Computed values

When SrMgO2 (space group P4/nmm) is calculated with optB88-vdW, the V/N is 14 Å³/atom.
We ran SevenNet-l3i5 (machine-learned potential) on CoNiW2As4 (space group P-3m1) (remark: without LO-TO splitting) and found that its highest optical phonon frequency at Γ is 257 cm^-1.
When NbNS (space group Immm) is calculated with r2SCAN, the lowest zone-center optical phonon frequency (negative if imaginary) is 136.3 cm^-1.
When orthorhombic ScInZnSe3 (space group Cmcm, orthorhombic) is calculated with r2SCAN, the calculated smallest valence-to-conduction band gap at the same k-point is 1.481 eV.
We ran rVV10 on trigonal Ti4NbS5Se5 (space group P3m1, trigonal) and found that its lowest zone-center optical phonon frequency (negative if imaginary) is 16.72 cm^-1.
We ran r2SCAN on KBiO2 (space group C2/c) (+2% biaxial strain in the (010) plane) and found that its calculated smallest valence-to-conduction band gap at the same k-point is 2.122 eV.
When alpha-AgGaO2 (space group R-3m, rhombohedral) (-1% biaxial strain in the (0001) plane) is calculated with r2SCAN, the E(ε) − E(0) is 2.689 meV/atom and the avg. in-plane stress (+ = tension) is -3.392 GPa.
When Be6S5O (space group P31m) (-0.8% biaxial strain in the (0001) plane) is calculated with r2SCAN, the strain component in the direction normal to (0001) is 0.260 %.
When AgPS (space group Pnma) (+2.4% biaxial strain in the (001) plane) is calculated with r2SCAN, the lowest zone-center optical phonon frequency (negative if imaginary) is 20.46 cm^-1.
We ran GFN1-xTB (tight binding) on Ga5AlN6 (space group Cmmm) (-1% biaxial strain in the (001) plane) and found that its V/N is 11 Å³/atom.
We ran HSE12+SOC on orthorhombic Ti3MoN2 (space group Imma, orthorhombic) (on the lattice of HfTi3N2) and found that its density of states within about 0.4 eV of the Fermi energy is 0.414 states/eV per atom.
We ran HSE06 on trigonal Ga3AlAsSb3 (space group P3m1, trigonal) (remark: without LO-TO splitting) and found that its highest optical phonon frequency at Γ is 334 cm^-1.